DFT results

RPBE on rescaled r2SCAN geometries predicts that a free-standing 1.12 nm thick (110) film of Mo (space group Im-3m) (5 atomic layers, with 7.1 F atoms/nm² adsorbed in an ordered layer on the top face, 300 K, current along [001]) (remark: not checked against measurements) has a ballistic electrical conductance per unit transverse length of 15.0 G₀/nm, a Sharvin conductance per unit area of 1.03 ×10¹⁵ S/m², a conductance per unit cross section relative to bulk in the ballistic limit of 0.829, a conductivity relative to bulk at the same constant relaxation time of 0.631 and a ballistic conductance relative to the clean film along the same crystal direction of 0.757. optB88-vdW//r2SCAN+rVV10 predicts that the reaction O-H* + BuCN → O-(BuCN·H)* (BuCN = pentanenitrile) on methylated amorphous SiO2 as a model for SiOCH, with 2.8 Si–CH3 nm⁻² and 1.4 OH nm⁻² (1.45 nm² cell) (remark: not checked against measurements; one patch of a glass that a learned potential made; the slab may have a lower form) has a reaction energy from the separated reactants to the adsorbed products, with the surface annealed of -0.83 eV. PBE0-D3(BJ)//ωB97X-D3(BJ) gives the capture of a free electron by vapor-phase SiH2(OH)2 with dissociation to SiH2(OH)⁻ + OH (remark: not checked against measurements) a thermochemical threshold Eth(0 K) of 4.29 eV. r2SCAN+rVV10 predicts that one H2 molecule on free-standing pristine monolayer h-BN (remark: r2SCAN+rVV10 missed its lab check on the few such cases measured) has a physical adsorption energy (negative = energetically favorable) of -0.043 eV.